Computed values

Compound, Space group, System, Theory, Result
tetragonal titanium vanadium nitride TiV2N, "P4/nmm, no. 129", -, rSCAN, density of states N(E) averaged over approximately EF ± 0.2 eV 0.748 states/eV per atom
tetragonal HfNb3Zn4 intermetallic, "I4/mmm, no. 139", -, vdW-DF-cx, density of states N(E) averaged over approximately EF ± 0.2 eV 0.592 states/eV per atom
trigonal La3Sb2Te, "P-3m1, no. 164", fixed Y3Sb2Te cell, WC, density of states N(E) averaged over approximately EF ± 0.2 eV 0.337 states/eV per atom
MoRh2Zn, Pmmm, -, r2SCAN+SOC, density of states N(E) averaged over approximately EF ± 0.2 eV 0.639 states/eV per atom; mean carrier speed at the Fermi energy 4.860 10⁵ m/s